DFT results

crystal; system; theory; remark; result
gas-phase ligand exchange between TaI5 and AlH3 to form TaHI4 and AlH2I; -; ωB97X-D3(BJ); -; "Ta-I distance (reacting bond in the first reactant) 2.61 Å; Ta-I Mayer bond order (reacting bond in the first reactant) 1.26; Hirshfeld charge on the Ta in the first reactant 0.34 e; Al-H distance (reacting bond in the second reactant) 1.59 Å; Al-H Mayer bond order (reacting bond in the second reactant) 0.95; Hirshfeld charge on the Al in the second reactant 0.49 e"
silyl-transfer reaction TaI5 + Si2H6 → Ta(SiH3)I4 + SiH3I in the gas phase; -; ωB97X-D3(BJ); -; "Ta-I distance (reacting bond in the first reactant) 2.61 Å; Ta-I Mayer bond order (reacting bond in the first reactant) 1.26; Hirshfeld charge on the Ta in the first reactant 0.34 e; Si-Si distance (reacting bond in the second reactant) 2.33 Å; Si-Si Mayer bond order (reacting bond in the second reactant) 0.95; Hirshfeld charge on the Si at the reaction site in the second reactant 0.2 e"
the gas-phase protolysis TaI5 + N2H4 → Ta(NH2NH)I4 + HI; -; ωB97X-D3(BJ); -; "Ta-I distance (reacting bond in the first reactant) 2.61 Å; Ta-I Mayer bond order (reacting bond in the first reactant) 1.26; Hirshfeld charge on the Ta in the first reactant 0.34 e; H-N distance (reacting bond in the second reactant) 1.02 Å; H-N Mayer bond order (reacting bond in the second reactant) 0.99"
gaseous TaI4; -; PBE0-D3(BJ); -; "Ta-I distance (centre to ligand) 2.613 Å; intrinsic atomic orbital charge on the central Ta 0.71 e; Bader charge on the central Ta 1.71 e"
pre-reactive complex for gas-phase ligand exchange between TaI5 and AlCl3 to form TaClI4 and AlCl2I; spin multiplicity 1; ωB97X-D3(BJ); -; "Ta-I distance (bond that the reaction breaks) 2.81 Å; Ta-I Mayer bond order (bond that the reaction breaks) 0.77; Al-Cl distance (bond that the reaction breaks) 2.11 Å; Al-Cl Mayer bond order (bond that the reaction breaks) 1.11; Ta-Cl distance (bond that the reaction forms) 4.32 Å; Ta-Cl Mayer bond order (bond that the reaction forms) 0.03"
gaseous TaI2⁻; triplet, anion of: tantalum diiodide; ωB97X-D3(BJ); a ground state's spin is unsure; "Ta-I distance (center to ligand) 2.673 Å; I-Ta-I angle 180 degrees"
precursor complex in the gas-phase ligand metathesis of TaI5 with SiH3N(CH3)2 yielding Ta(N(CH3)2)I4 and SiH3I; spin multiplicity 1; ωB97X-D3(BJ); -; "Ta-I distance (bond that the reaction breaks) 2.68 Å; Ta-I Mayer bond order (bond that the reaction breaks) 1.17; Si-N distance (bond that the reaction breaks) 1.81 Å; Si-N Mayer bond order (bond that the reaction breaks) 0.86; Ta-N distance (bond that the reaction forms) 2.49 Å; Ta-N Mayer bond order (bond that the reaction forms) 0.33"